PBEsol gives a neutral Zr vacancy in YZrSb in I4/mmm (30-atom cell, from the pure elements) a formation energy E_f of 1.58 eV.

MACE-MPA-0 (machine-learned potential) predicts that B_{i}⁰ in hexagonal Ni7Co in P-6m2 (Ni-rich environment, 24 atoms per supercell) has a formation energy E_f of 0.37 eV.

r2SCAN predicts that V_{Cu}⁰ (next to 8 Cu and 2 Si) in triclinic Cu11CaSi in P-1 (26-atom supercell, referenced to the pure elements) has a formation energy E_f of 1.02 eV.

r2SCAN predicts that V_{La}⁰ (next to 3 As, 2 Bi and 1 Sb) in monoclinic La4As2SbBi in P2/m (32-atom supercell, referenced to the pure elements) has a formation energy E_f of 6.08 eV.

vdW-DF2 gives a neutral Pt vacancy (next to 3 Se and 3 Te) in a sheet of Pt3Se4Te2 (27-atom cell, from the pure elements) (remark: doubtful: it includes the strain energy of another functional's geometry) a formation energy E_f of 1.93 eV.

r2SCAN gives a neutral Rh-on-As antisite in Rh2Ni2AsP in P4mm (24-atom cell, from the pure elements) (remark: doubtful: it includes the strain energy of another functional's geometry) a formation energy E_f of 3.63 eV.

LDA predicts that In_{Ga}⁰ (site 2 of 2) in orthorhombic ordered In0.25Ga0.75As0.5Sb0.5 in Cmm2 (32-atom supercell, referenced to the pure elements) (remark: doubtful: it includes the strain energy of another functional's geometry) has a formation energy E_f of 0.05 eV.

SOGGA11 predicts that a neutral N interstitial in Sc2InN3 in Pmmm (24-atom cell, from the pure elements) has a formation energy E_f of 4.21 eV.

r2SCAN predicts that V_{Si}⁰ in tetragonal Rh2SrSiGe in I4mm (25-atom supercell, referenced to the pure elements) has a formation energy E_f of 3.17 eV.

BEEF-vdW gives a neutral La vacancy in MgLa2Pt3Sn4 in P-4m2 (30-atom cell, from the pure elements) (remark: doubtful: it includes the strain energy of another functional's geometry) a formation energy E_f of 3.87 eV.

MACE-MPA-0 (machine-learned potential) gives V_{Sr}⁰ in orthorhombic BiRh4Sr2Sb3 in C222 (30-atom supercell, referenced to the pure elements) a formation energy E_f of 3.18 eV.

r2SCAN gives Ca_{Au}⁰ in tetragonal Zn2AuCaGe in I4mm (25-atom supercell, referenced to the pure elements) a formation energy E_f of 2.15 eV.

optPBE-vdW gives V_{Se}⁰ (next to 3 In and 1 Sn) in rhombohedral In4SnMgSe8 in R3m (28-atom supercell, referenced to the pure elements) (remark: doubtful: it includes the strain energy of another functional's geometry) a formation energy E_f of 0.42 eV.

r2SCAN predicts that Al_{Ca}⁰ in rhombohedral AlRh3Ca2 in R-3m (24-atom supercell, referenced to the pure elements) has a formation energy E_f of 0.42 eV.

PBEsol gives a neutral Te-on-Se antisite in Cd6SSe2Te3 in Pmm2 (24-atom cell, from the pure elements) a formation energy E_f of 0.37 eV.

r2SCAN+rVV10 predicts that a neutral W vacancy (next to 10 Si) in W3Mo2GeSi9 in Fmm2 (45-atom cell, from the pure elements) has a formation energy E_f of 3.58 eV.

HSE06 gives V_{Zn}⁰ (4-fold site) in tetragonal Al4InZn3Sr2 in P-4m2 (30-atom supercell, referenced to the pure elements) (remark: doubtful: it includes the strain energy of another functional's geometry) a formation energy E_f of 1.24 eV.

r2SCAN predicts that a neutral Al-on-In antisite (site 1 of 2) in In3AlAs4 in R-3m (32-atom cell, from the pure elements) has a formation energy E_f of -0.03 eV.

PBEsol gives V_{Ho}⁰ in hexagonal HoH3O3 in P63/m (28-atom supercell, referenced to the pure elements) a formation energy E_f of 11.53 eV.

PBEsol gives a neutral Sr vacancy in SrPd2Bi2 in P-1 (30-atom cell, from the pure elements) a formation energy E_f of 3.30 eV.

r2SCAN+D4 predicts that V_{Zn}⁰ (site 4 of 4) in monoclinic ordered Hg0.2Zn0.8S0.8Se0.2 in Cm (30-atom supercell, referenced to the pure elements) has a formation energy E_f of 4.37 eV.

rVV10 predicts that S_{Se}⁰ (site 1 of 4) in monoclinic WNbS2Se2 in Cm (24-atom supercell, referenced to the pure elements) has a formation energy E_f of -0.57 eV.

HSE06 predicts that Se_{S}⁰ (next to 4 Cd) in orthorhombic ordered Mg0.25Cd0.75S0.5Se0.5 in Amm2 (32-atom supercell, referenced to the pure elements) has a formation energy E_f of 0.08 eV.

MACE-MPA-0 (machine-learned potential) gives V_{Te}⁰ (site 5 of 6) in triclinic ordered Hg0.5Zn0.5Te in P1 (24-atom supercell, referenced to the pure elements) a formation energy E_f of 1.06 eV.

MACE-MPA-0+D3(BJ) (machine-learned potential) predicts that a neutral Se vacancy (site 4 of 6) in Cd5ZnSe6 in P1 (24-atom cell, from the pure elements) has a formation energy E_f of 2.77 eV.

r2SCAN predicts that Au_{Sb}⁰ in cubic Au4SrSb in F-43m (24-atom supercell, referenced to the pure elements) has a formation energy E_f of -0.32 eV.

LDA gives V_{As}⁰ (site 5 of 5) in monoclinic Ga2In2BAs5 in Cm (50-atom supercell, referenced to the pure elements) (remark: doubtful: it includes the strain energy of another functional's geometry) a formation energy E_f of 1.67 eV.

LAK gives Au_{In}⁰ in cubic InCu4Au in F-43m (24-atom supercell, referenced to the pure elements) (remark: doubtful: it includes the strain energy of another functional's geometry) a formation energy E_f of 0.12 eV.

LDA predicts that V_{Ca}⁰ in hexagonal CuCaAs in P-6m2 (24-atom supercell, referenced to the pure elements) (remark: doubtful: it includes the strain energy of another functional's geometry) has a formation energy E_f of 3.72 eV.

r2SCAN+D3(BJ)-ATM+SOC gives a neutral S vacancy (site 1 of 4) in TiSn3S4Se4 in Pm (24-atom cell, from the pure elements) (remark: doubtful: it includes the strain energy of another functional's geometry) a formation energy E_f of 1.89 eV.

SevenNet-0 (machine-learned potential) gives a neutral O interstitial in La2PdCu3As4 in P-4m2 (30-atom cell, from the pure elements) a formation energy E_f of -1.99 eV.

r2SCAN+D3(BJ) predicts that Te_{i}⁰ in orthorhombic Zn2Cd4MgTe7 in Imm2 (28-atom supercell, referenced to the pure elements) (remark: doubtful: it includes the strain energy of another functional's geometry) has a formation energy E_f of 1.66 eV.